## cobalt disilicide in Fm$\bar{3}$m, fluorite-type structure, in tension along [111], other stresses relaxed
r²SCAN results
true tensile stress (at 1% tensile strain): 2.49 GPa
true tensile stress (at 2.5% tensile strain): 5.93 GPa
true tensile stress (at 5% tensile strain): 10.6 GPa
true tensile stress (at 7.5% tensile strain): 13.1 GPa
true tensile stress (at 8.8% tensile strain): 13.4 GPa

## a-In–Ga–Zn–O with cation ratio In:Ga:Zn = 2:2:1, In atom (neighbours O at 2.07, 2.08, 2.19, 2.29, 2.31 and 2.34 Å; nearest metal Ga at 3.20 Å), defect-free, quenched sample 1
LAK ΔSCF on r²SCAN geometries results
remark: not checked against measurements; a learned potential made the glass
core-level In 3d binding-energy shift (relative to its element's mean in the defect-free film): 0.14 eV

## an isolated pair of neutral Ca and Mo atoms, lowest electronic state found, relative to the separate atoms
scalar-relativistic PBE0 results
remark: not checked against measurements
interaction energy (1.2 Å apart): 50.58 eV
interaction energy (1.3 Å apart): 32.84 eV
interaction energy (1.4 Å apart): 20.98 eV
interaction energy (1.5 Å apart): 13.25 eV
interaction energy (1.6 Å apart): 8.324 eV
interaction energy (1.8 Å apart): 3.575 eV

## Hdmpd adsorbed on Ru(10-15), Hdmpd: 2,4-dimethyl-1,3-pentadiene
RPBE//rev-vdW-DF2 results
remark: the same calculation in rev-vdW-DF2 missed its lab check on binding energies
harmonic free energy of adsorption at 10 Pa (200 °C): -0.14 eV
harmonic free energy of adsorption at 10 Pa (300 °C): 0.16 eV
harmonic free energy of adsorption at 10 Pa (400 °C): 0.46 eV

## baddeleyite (zirconium dioxide), complex formed by a hydrogen interstitial defect and a vacancy on the oxygen sublattice, charge -1, at a 4-fold site of O, C1 symmetry
HSE06 at r²SCAN's lattice results
remark: the structure may be metastable in r2SCAN
bond length H-Zr (the shortest at the defect, 72-site cell, one k-point): 1.991 Å

## vanadium on W's site in free-standing monolayer WSe2 (2H) under 2% biaxial compression
rev-vdW-DF2 results
remark: such values missed their lab check
transition level above valence band (0/-1): 0.47 eV
transition level below conduction band (0/-1): 1.08 eV
transition level relative to the vacuum level (0/-1): -4.77 eV

## splitting of Co(CO)$_{3}$(NO)* into co-products Co(CO)$_{3}$* and NO* on the (0001) face of cobalt
RPBE//rev-vdW-DF2 results
remark: this method puts whole depositions too far uphill; a ligand is bound by another atom than usual
reaction energy (each species adsorbed separately): -0.29 eV

## gaseous GeMeCl, name: chloro(methyl)germanium
PBE0-D3(BJ)//ωB97X-D3(BJ) results
remark: not checked against measurements
vertical ionization energy: 9.01 eV
adiabatic ionization energy: 8.67 eV
vertical electron affinity: 0.86 eV
adiabatic electron affinity: 1.04 eV
anion vertical detachment energy: 1.18 eV

## a-In–Ga–Zn–O with cation ratio In:Ga:Zn = 4:2:3, O atom (bonded to 3 In and 1 Ga; 2.77 Å from the defect) at an O vacancy holding two H (charge 0; as two H on metals; the missing O was bonded to 4 In; nearest metals In at 2.1 Å, In at 2.2 Å, In at 2.6 Å, In at 2.6 Å and In at 3.3 Å)
r²SCAN results
remark: such values missed their lab check; a learned potential made the glass; the sign means little, as η is near 1
quadrupole coupling C_Q of ¹⁷O: 1.71 MHz
field-gradient asymmetry η: 0.93

## amorphous In-Ga-Zn oxide (In:Ga:Zn = 10:1:1), O atom (bonded to 3 In and 1 Ga; 3.69 Å from the defect) at an O vacancy (charge 0; the missing O was bonded to 2 In and 1 Ga; nearest metals In at 1.7 Å, In at 1.8 Å, Ga at 2.2 Å, In at 3.6 Å and Zn at 3.8 Å)
r²SCAN results
remark: such values missed their lab check; a learned potential made the glass; it may ionize in a larger cell
quadrupole coupling C_Q of ¹⁷O: -2.01 MHz
field-gradient asymmetry η: 0.72

## the reaction MoO2Br2* + Al* → MoO2Br* + AlBr* on Mo(321)
harmonic transition-state theory on optB88-vdW//rev-vdW-DF2 results
remark: the same calculation in rev-vdW-DF2 missed its lab check on barriers; the barrier may be too low, as DFT didn't follow the whole path
log10 of the forward rate constant in s⁻¹ (200 °C, per site at unit coverages): 5.8
log10 of the forward rate constant in s⁻¹ (300 °C, per site at unit coverages): 7.0
log10 of the forward rate constant in s⁻¹ (400 °C, per site at unit coverages): 7.9
log10 of the backward rate constant in s⁻¹ (300 °C, per site at unit coverages): 5.3

## O dangling bond (backed by one Si) near the interface of SiO2 on Si(111), 4.2 Å into the amorphous SiO2 from interface 1
TASK results
remark: one site in one model; the defect moves or rebonds away from this site; the same calculation in HSE06 missed its lab check
transition level above valence band of Si (+1/-1): 0.97 eV

## the aqueous cleavage of the Si-O bond of SiH2(OSiH3)-OSiH3 (a cluster model of hydrogen silsesquioxane) by HF2⁻, 3 further explicit waters, etchant at 1 mol/L, associative path
r²SCAN-D4/SMD//B3LYP-D4 results
remark: this method missed its lab check; the change with temperature is unreliable
log10 of the Eyring rate per bond in s⁻¹ (80 °C, 1 mol/L of etchant): 4.7

## a vacancy of Se beside a vacancy of Se across the layer in free-standing monolayer 1T-ZrSe2
HSE results
remark: the same atoms are lower as another defect; the spin is unsure; a carrier spreads over the cell; such sites, shapes and spins missed their lab check
net spin moment (charge +2): 2 μB
net spin moment (charge +1): 3 μB
net spin moment (charge 0): 4 μB

## ligand-exchange equilibrium [VO(O$_{2}$)$_{2}$(H$_{2}$O)]⁻ + H$_{2}$O$_{2}$ ⇌ [VO(H$_{2}$O$_{2}$)(O$_{2}$)$_{2}$]⁻ + H$_{2}$O in water, ligand, in any protonation state: peroxide
PBE0-D3(BJ)/SMD//B3LYP-D4 with 12 explicit outer waters results
remark: not checked against measurements, and ωB97M-V/SMD's mean absolute error on binding constants is 1.8 log units
log10 of the equilibrium constant at 25 °C: -3.2

## a-SiO$_{2}$ with an OH site density of 4.1 sites/nm², (2,4-dimethylpentadienyl)(ethylcyclopentadienyl)ruthenium adsorbed on a full inhibitor layer of trimethoxy(propyl)silane (bound by Si(nPr)(OMe)3 + H* → SiC5H13O2* + CH4O; 2.8 per nm²), less one molecule per cell,, 1.45 nm² cell
r²SCAN+rVV10 results
remark: not checked against measurements; one patch of a glass that a learned potential made; the slab has a lower form
molecular adsorption energy (negative if bound): -0.92 eV